compound	symmetry	functional	mass per unit volume [g/cm3]	mean nearest-neighbour distance [Å]	lattice constant a [Å]	c-axis length [Å]	shortest Pb nearest-neighbor distance [Å]
ordered PbS<sub>0.5</sub>Te<sub>0.5</sub>	R-3m, No. 166	PBEsol	8.131	3.033	4.363	21.34	2.979